Q: What does PET-OMat-S (machine-learned potential) give for monoclinic HfCr3C2N2 [C2/m]?
A: The bulk elastic modulus is 212 GPa.